Task: estimate the DFT-HSE06 result for CaNaAs (F-43m).
Answer: frequency of the lowest-lying optic mode at the zone centre 175 1/cm and highest Γ-point phonon frequency without LO–TO splitting 194 1/cm

Q: What does DFT-r2SCAN give for Mo2YN5 (Pmmn)?
A: The frequency of the lowest-lying optic mode at the zone centre is -163 1/cm and the highest Γ-point phonon frequency without LO–TO splitting is 982 1/cm.

Q: What does DFT-r2SCAN give for Co8Cu9Se16 (I-42m)?
A: The frequency of the lowest-lying optic mode at the zone centre is 41 1/cm and the highest Γ-point phonon frequency without LO–TO splitting is 276 1/cm.

Q: What does DFT-r2SCAN give for PdCoGe (Cmcm)?
A: The frequency of the lowest-lying optic mode at the zone centre is 85 1/cm and the highest Γ-point phonon frequency without LO–TO splitting is 283 1/cm.

Task: estimate the DFT-r2SCAN result for Ti2BaSb2 (I4/mmm).
Answer: frequency of the lowest-lying optic mode at the zone centre 77 1/cm and highest Γ-point phonon frequency without LO–TO splitting 248 1/cm

Task: estimate the DFT-r2SCAN result for RuFe3Sc2 (P6_3/mmc).
Answer: frequency of the lowest-lying optic mode at the zone centre 114 1/cm and highest Γ-point phonon frequency without LO–TO splitting 315 1/cm

Q: What does DFT-r2SCAN give for Nb4Mn6ZnAl (P-3m1)?
A: The frequency of the lowest-lying optic mode at the zone centre is 113 1/cm and the highest Γ-point phonon frequency without LO–TO splitting is 421 1/cm.

Task: estimate the DFT-r2SCAN result for InNiPt2 (P4/mmm).
Answer: frequency of the lowest-lying optic mode at the zone centre 94 1/cm and highest Γ-point phonon frequency without LO–TO splitting 201 1/cm

Task: estimate the r2SCAN+rVV10 result for Si3O4N2H2 (I-42m).
Answer: frequency of the lowest-lying optic mode at the zone centre 116 1/cm and highest Γ-point phonon frequency including LO–TO splitting 3522 1/cm

Q: What does r2SCAN+U give for cochromite (cobalt chromite)?
A: The frequency of the lowest-lying optic mode at the zone centre is 198 1/cm.

Q: What does r2SCAN+rVV10 give for Mg2(CH2O2N)(BO3) (Ama2)?
A: The frequency of the lowest-lying optic mode at the zone centre is 30 1/cm and the highest Γ-point phonon frequency including LO–TO splitting is 3680 1/cm.

Task: estimate the r2SCAN+rVV10 result for tetragonal thallium indium diselenide (I4/mcm).
Answer: frequency of the lowest-lying optic mode at the zone centre 21 1/cm and highest Γ-point phonon frequency including LO–TO splitting 235 1/cm

Task: estimate the DFT-r2SCAN result for Pd4NiCoSi3 (Amm2).
Answer: frequency of the lowest-lying optic mode at the zone centre 66 1/cm and highest Γ-point phonon frequency without LO–TO splitting 397 1/cm